{"formula": "amorphous Ti–Hf–O (25.7 at.% Ti, 7.7 at.% Hf and 66.7 at.% O)", "xc": "r²SCAN+rVV10", "remark": "a learned potential made the glass; this method failed its lab check; its conductivities tend to be low", "harmonic (Allen-Feldman) thermal conductivity at 600 K [W/(m K)]": 1.28}
{"formula": "amorphous MnCoHf (atomic ratio Mn:Co:Hf = 56:31:13)", "xc": "r²SCAN", "remark": "a learned potential made the glass", "density (d) [g/cm3]": 8.371, "mean coordination": 12.25, "average distance between bonded atoms [angstrom]": 2.722, "formation energy per atom [eV per atom]": 0.027}
{"formula": "amorphous SiN:H (58 at.% Si, 30 at.% N and 12 at.% H, 2.165 g/cc)", "xc": "r²SCAN+rVV10", "remark": "a learned potential made the glass", "harmonic specific heat at 100 K [J g⁻¹ K⁻¹]": 0.252, "harmonic specific heat at 150 K [J g⁻¹ K⁻¹]": 0.421, "harmonic specific heat at 200 K [J g⁻¹ K⁻¹]": 0.562, "harmonic specific heat at 250 K [J g⁻¹ K⁻¹]": 0.675, "harmonic specific heat at 300 K [J g⁻¹ K⁻¹]": 0.765, "harmonic specific heat at 400 K [J g⁻¹ K⁻¹]": 0.891}
{"formula": "amorphous GeSbTeSe (atomic ratio Ge:Sb:Te:Se = 22:25:20.7:32.3)", "xc": "HSE06", "remark": "a learned potential made the glass", "calculated electronic gap not counting tail states [eV]": 1.430}
{"formula": "amorphous Sn66Si20Mg14 oxide", "xc": "r²SCAN+rVV10", "remark": "a learned potential made the glass", "ε∞": 3.61, "ε(0)": 11.2}
{"formula": "amorphous Hf–Si–La–Ti–O (17.7 at.% Hf, 9.6 at.% Si, 4.8 at.% La, 2 at.% Ti and 65.9 at.% O)", "xc": "r²SCAN+rVV10", "remark": "a learned potential made the glass; this method failed its lab check; its conductivities tend to be low", "harmonic (Allen-Feldman) thermal conductivity at 600 K [W/(m K)]": 0.813}
{"formula": "amorphous In–Ge–O (33.9 at.% In, 5.1 at.% Ge and 61 at.% O)", "xc": "r²SCAN+rVV10", "remark": "a learned potential made the glass", "harmonic specific heat at 500 K [J g⁻¹ K⁻¹]": 0.431, "harmonic specific heat at 600 K [J g⁻¹ K⁻¹]": 0.443}
{"formula": "amorphous Si92P8 oxide", "xc": "r²SCAN", "remark": "a learned potential made the glass", "εs": 3.800}
{"formula": "amorphous FeGaP (atomic ratio Fe:Ga:P = 69:19:12)", "xc": "r²SCAN", "remark": "a learned potential made the glass; some cells are partly ordered", "harmonic specific heat at 100 K [J g⁻¹ K⁻¹]": 0.247, "harmonic specific heat at 150 K [J g⁻¹ K⁻¹]": 0.330, "harmonic specific heat at 200 K [J g⁻¹ K⁻¹]": 0.374, "harmonic specific heat at 250 K [J g⁻¹ K⁻¹]": 0.398, "harmonic specific heat at 300 K [J g⁻¹ K⁻¹]": 0.413, "harmonic specific heat at 400 K [J g⁻¹ K⁻¹]": 0.428}
{"formula": "amorphous Fe55B20Co20Y5", "xc": "r²SCAN", "remark": "a learned potential made the glass", "mass per unit volume [g/cm3]": 7.25}
{"formula": "amorphous GeTeSe (atomic ratio Ge:Te:Se = 15:18:67)", "xc": "r²SCAN+rVV10", "remark": "a learned potential made the glass; its conductivities tend to be high", "minimum thermal conductivity κ_min at 300 K from the Cahill model [W/(m K)]": 0.23, "high-temperature minimum thermal conductivity (Cahill model) [W/(m K)]": 0.23, "longitudinal elastic wave speed [km/s]": 2.04, "S-wave velocity [km/s]": 1.10}
{"formula": "amorphous In–O–Sn–Zn (32.8 at.% In, 59.9 at.% O, 3.3 at.% Sn and 4 at.% Zn)", "xc": "r²SCAN+rVV10", "remark": "a learned potential made the glass", "harmonic specific heat at 500 K [J g⁻¹ K⁻¹]": 0.423, "harmonic specific heat at 600 K [J g⁻¹ K⁻¹]": 0.435}